Simulation summary

Calculations on the reaction H2* → 2 H* on Si-terminated tetragonal WSi2(112) precovered with 12.1 Si per nm² (simulation cell of 1.24 nm² in the surface plane) with harmonic transition-state theory on RPBE//rev-vdW-DF2 (remark: the surface itself rearranges) yield a log10 of the forward rate constant in s⁻¹ at 200 °C of -1.3, a log10 of the forward rate constant in s⁻¹ at 300 °C of 0.6, a log10 of the forward rate constant in s⁻¹ at 400 °C of 1.9, a log10 of the backward rate constant in site⁻¹ s⁻¹ at 300 °C and unit coverages of 0.4 and a log10 of the reaction probability per gas-surface collision at 300 °C of -11.9.
Calculations on a zirconium-on-calcium substitution in cubic CaF2 with DFT (r2SCAN) (remark: the spin is unsure) yield a N_unpaired (q = -2) of 2.
Calculations on a sulfur-on-oxygen substitution next to a vacant oxygen site in monoclinic HfO2 (P21/c, #14) (charge +1, spin 1/2, on the O site with 3 Hf at a mean 2.08 Å and the O site with 3 Hf at a mean 2.08 Å, about C1 symmetry, nucleus: Hf with 6 O at 2.04 to 2.22 Å, with the most spin) with PBEsol on HSE06 geometries yield a spin density integrated over the atom's Voronoi cell of 0.212 electrons.
With LAK on r2SCAN geometries, we obtain for a Ga atom (neighbours O at 1.81, 1.82, 1.82 and 1.93 Å; nearest metal Ga at 2.87 Å; 3.09 Å from the defect) at an O vacancy with one H 2.2 Å away (charge 0; as H on metal; the missing O was bonded to 2 Ga and 1 Zn; the metals nearest to the vacant site are Ga at 1.8 Å, Ga at 2.0 Å, Zn at 2.4 Å, Ga at 3.1 Å and Ga at 3.1 Å) in Ga-Zn-O in the amorphous phase (Ga:Zn at. ratio 5:1) (remark: a learned potential made the glass; this form is never the stable one in HSE06) a s-orbital spin population in the atom's PAW sphere of -0.002 electrons, an α minus β p-electron population in the atom's PAW sphere of -0.004 electrons and a nd↑ − nd↓ in the atom's PAW sphere of 0.000 electrons.
With PW6B95-D3(BJ)//ωB97X-D3(BJ), we obtain for the gas-phase oxidative addition of SiH2Cl2 to Ru(CH2CHCH2)2 to form Ru(CH2CHCH2)2(SiH2Cl)Cl (remark: the same calculation in ωB97M-V missed its lab check on activation energies) a ΔHTS (298 K, singlet, step 2 of 2, vs. separated reactants) of -52.3 kJ/mol.
With DD-r2SCAN, we obtain for a vacant hafnium site in ordered Hf0.5Zr0.5O2 (Pc, #7) (total magnetic moment 1 μB for q = -1 and 0 μB for q = -2) (remark: such barriers missed their lab check, and real ones can be far lower) a classical e⁻ capture barrier (CCD curve crossing, q_initial = -1) of 1.16 eV and an activation barrier for capture of an electron at charge -1, Marcus model of 0.99 eV.
With HSE06-D3(BJ)//r2SCAN+rVV10, we obtain for the ligand transfer F* + SiHCl(CH3)2 → Cl* + SiHF(CH3)2, which hands Cl to a top Cd atom (originally bonded to 7 F) on CdF2(111) slab (lateral cell area of 1.50 nm²) (remark: not checked against measurements) an E_ads of the reactant prior to reaction (more negative = stronger binding) of -0.55 eV, an E_rxn, isolated reactants to isolated products of -1.21 eV, a reaction energy with products still adsorbed, relative to the separated reactants of -1.63 eV and an E_des of the gaseous product of 0.42 eV.
Calculations on V_O + 2 Cl near the a-SiO2/a-InGaZnO4 interface (z = 1.3 Å into amorphous InGaZnO4, with z = 0 at interface 1) with TASK (remark: one site in one model; shallow levels aren't counted; includes a wider rearrangement of the stack; its depth differs with its charge) yield a thermodynamically stable charge state with EF at the valence band maximum of amorphous InGaZnO4 of 2 e and a defect charge state with the Fermi level at the conduction band edge of amorphous InGaZnO4 of 0.00 e.
With DFT (r2SCAN), we obtain for vacancy-assisted niobium migration in MoSi2 (I4/mmm, #139) (Mo-site substitutional–vacancy pair, vacancy also on the Mo site) (remark: not checked against measurements; a structure wasn't relaxed in its final electronic state; an upper bound; activation energies built on it missed their lab check) a migration barrier within the (001) plane of 6.37 eV, an upper bound on the 3D migration barrier of 9.07 eV and an energy of the highest solute–vacancy exchange transition state above the lowest-energy solute–vacancy pair of 5.67 eV.
With r2SCAN+rVV10, we obtain for a gain peak (mostly the antisymmetric C-H stretch of CH3 bonded to N) in the infrared difference spectrum (after less before, reacting groups only, field normal to the surface, 20 cm-1 line width) of the step N-H* + Mo(NtBu)2(NMe2)2 → N-Mo(NtBu)2(NMe2)* + HNMe2 on (0001) face of beta-Si3N4 carrying 6.0 NH2 sites and 6.0 NH sites per nm² (lateral cell size 1.5 nm²) (remark: such values missed their lab check in r2SCAN+rVV10; the product may have lower forms) a harm. freq. of 2982 cm-1.
With r2SCAN-D4/SMD//B3LYP-D4, we obtain for the oxidation of the Si-Si bond of Si(OH)-Si by H2O2 with NH3 in water, at a corner of a ten-atom silicon cage capped with H as on a (111) face (cluster model) (1 mol dm⁻³ preassociated etchant, 3 further water molecules treated explicitly, oxidation in more than one elementary step) (remark: this method missed its lab check; no saddle was found, so a constrained structure stands in for it) a Gibbs energy of the third transition state relative to the separated reactants (Si-O forms, O-O breaks and H transfer, 25 °C) of 67.8 kJ/mol.
With PBEsol on rescaled r2SCAN geometries, we obtain for an unsupported (0001) film with a thickness of 2.99 nm, made of Al3Cu2 (P-3m1, #164) (30-atomic-layer slab, Al-terminated on both sides, unrelaxed spacing of 0.95 Å to the subsurface Cu layer) (remark: not checked against measurements; run without spin, though it may be magnetic) a formation energy per atom relative to the parent bulk crystal at 0 K of 0.080 eV/atom and an effective surface energy γ_eff at 0 K (excess energy per nominal area) of 1.33 J m⁻².